At the r2SCANh level, Mo₈Sc₁₅BiO₄₈ (Fmm2) shows a theoretical band gap of 2.43 eV. At the r2SCAN+rVV10 level, the (110) surface of K2WO4 (C2/m) shows a surface energy of 0.42 J/m².